| Crystal | Space group | Method | Remark | Result |
|---|---|---|---|---|
| Sr$_2$ZrRuO$_6$ | No. 87 | DFT-r2SCAN | - | lattice constant a 5.659 Å; lattice constant c 8.116 Å; density 5.923 g/cm³; mean distance to the nearest neighbour 2.121 Å |
| AgAuCl$_4$ | No. 12 | PET-MAD-S 1.6+D3(BJ) (machine-learned potential) | without LO-TO splitting | highest zone-center phonon 334 cm-1 |